Crystal, Space group, Method, Real part of the relative permittivity at 633 nm, Imaginary dielectric function ε2(633 nm)
W2Mo5, "C2/m, #12", r²SCAN, 4.2, 30
Ba2ScIrO6, Fm-3m, r²SCAN, 6.4, 1.1
La4As2PS, "P2/m, #10", r2SCAN+rVV10, 9.2, 5.9
AgZn2MnS4, I-42m, r²SCAN, 3.5, 0.59
YScGa3, "Cmcm, #63", r²SCAN, -1.8, 16
UNI, "P4/nmm, #129", r2SCAN+rVV10, 6.4, 3.3
V4MnGa, "P4/mmm, #123", r²SCAN, 9.2, 26
La3PdAg3, Imm2, r²SCAN, -4.3, 10
Hf4ZnSnN2, "P-6m2, #187", r²SCAN, -2.6, 18
Ru4Al3P, Pmmm, r²SCAN, 6.6, 7.4
Y4Pt3Ag, Pm, r²SCAN, -1.4, 12
Zr2AlSi, P21/m, r²SCAN, 4.8, 18
Au5Zn4, "Immm, #71", r²SCAN, -18, 9.7
Li4MgPt2Zn, P-4m2, r²SCAN, -14, 12
CaAu10Sn, "Pmmm, #47", r²SCAN, -8.9, 12
GdFeSi, P4/nmm, r²SCAN, 2.6, 15